DFT results

Th₂Pd₂In (space group P4/mbm), Mg substituting for In (MgIn), sublattice concentration 1/6 | DFT-HSE06 | density of states within about 0.4 eV of the Fermi level: 0.583 states/eV per atom